Crystal	Space group	Method	Result
hexagonal La2Ru12Si7	#174	r2SCAN	5d orbital population per La atom (occupied states) 2.2; lanthanum 5d band centre (filled states only, Fermi level at zero) -2.60 eV; 4f orbital population per La atom (occupied states) 0.2; lanthanum 4f band centre (filled states only, Fermi level at zero) -1.72 eV; 4d orbital population per Ru atom (occupied states) 7.4; ruthenium 4d band centre (filled states only, Fermi level at zero) -2.46 eV
monoclinic Sc3Ti2TaN6	#12	r2SCAN	3d orbital population per Sc atom (occupied states) 1.6; scandium 3d band centre (filled states only, Fermi level at zero) -4.28 eV; 3d orbital population per Ti atom (occupied states) 2.4; titanium 3d band centre (filled states only, Fermi level at zero) -3.81 eV; 5d orbital population per Ta atom (occupied states) 3.0; tantalum 5d band centre (filled states only, Fermi level at zero) -4.93 eV
tetragonal BaScP	#129	r2SCAN+rVV10	5p orbital population per Ba atom (occupied states) 6.0; barium 5p band centre (filled states only, Fermi level at zero) -14.39 eV; 3d orbital population per Sc atom (occupied states) 2.0; scandium 3d band centre (filled states only, Fermi level at zero) -1.95 eV; 3p orbital population per P atom (occupied states) 4.4; phosphorus 3p band centre (filled states only, Fermi level at zero) -3.15 eV
tetragonal Ca5RhAu4	#123	r2SCAN	4d orbital population per Rh atom (occupied states) 9.0; rhodium 4d band centre (filled states only, Fermi level at zero) -1.61 eV; 5d orbital population per Au atom (occupied states) 9.8; gold 5d band centre (filled states only, Fermi level at zero) -4.78 eV